compound, space group, case, theory, remark, result, expt.
YRu2Si2, I4/mmm, at 12 GPa, RPBE, -, density of states within about 0.2 eV of the Fermi energy 0.523 states/eV per atom, -
InBi, Immm, +0.5% uniaxial strain along [100], DFT (PBEsol), -, a-axis lattice constant 3.285 Å; b 5.706 Å; unit-cell edge length c 6.210 Å; D_calc 9.237 g/cm³; mean nearest-neighbor separation 3.105 Å; shortest In nearest-neighbour distance 3.105 Å, -
CaGe4S5, I4/mmm, -, vdW-DF-C09, -, volume 20.5 Å3/atom, -
CSi3, P3m1, +1.2% biaxial strain in the (0001) plane, Tersoff (force field), -, "E(ε) − E(0) 3.430 meV atom⁻¹; average in-plane normal stress (+ tensile, − compressive) 3.089 GPa", -
ZnF2, Pbcn, -, DFT (PBEsol), -, incompressibility 104 GPa, ZnF2 (P42/mnm): bulk modulus = 105.2 GPa (adiabatic)
SnSiO4, Imm2, -, DFT (PBE), -, calculated Eg 2.64 eV, -
AgCu3Ni2Sn2, R3m, -, MACE-MPA-0 (machine-learned potential), -, C11 159.6 GPa; C12 101.7 GPa; C13 88.55 GPa; C33 118.8 GPa; C44 10.97 GPa, -
Ti2W2NiCu3, I4mm, -, EAM (force field), doubtful: it relaxed to a cell whose proportions differ from the given one's by over 8%, volume 14.4 Å3/atom, -
Ir, -, -, DFT (PBE), -, C44 260.3 GPa; VRH Poisson's ratio 0.237; isotropic aggregate VP 5.416 km s⁻¹; shear sound speed (polycrystalline) 3.180 km s⁻¹; Debye temperature ΘD from the average sound velocity 430.9 K, "C44 = 256 GPa (fcc, 298 K), Poisson's ratio = 0.25 (polycrystal, 298 K), longitudinal speed of sound = 5285 m/s (polycrystal, 293 K), transverse speed of sound = 3050 m/s (fcc), Debye temperature = 420 K (low-temperature value)"
tetragonal PbTiO3, P4mm, -, DFT-LDA, -, calculated direct band gap 1.996 eV, -
TaCo, Pm-3m, -, DFT (PBEsol), -, a-axis lattice constant 3.032 Å; D_calc 14.29 g/cm³; mean nearest-neighbor separation 2.626 Å, -
Zn2SeTe, P3m1, at 8 GPa, Stillinger-Weber (force field), without LO-TO splitting, highest phonon wavenumber at q = 0 (without LO–TO splitting) 340 cm-1, -
SnSi3, Fmm2, +3.6% shear strain between [100] and [001], rSCAN, -, calculated direct band gap 0.394 eV, -
CoPt2Cu, P-6m2, -, PET-OMat-S (machine-learned potential), without LO-TO splitting, highest phonon wavenumber at q = 0 (without LO–TO splitting) 239 cm-1, -
antiperovskite Ca3SnO, -, +0.75% biaxial strain in the (001) plane, DFT (PBEsol), without LO-TO splitting, highest phonon wavenumber at q = 0 (without LO–TO splitting) 311 cm-1, -
MgHgO2, P3m1, -, PET-OMat-S (machine-learned potential), -, C44 25.54 GPa, -